In2GaN2As [P3m1, trigonal] by MS-PBEl (remark: doubtful: it includes the strain energy of another functional's geometry) => formation energy 0.13 eV per atom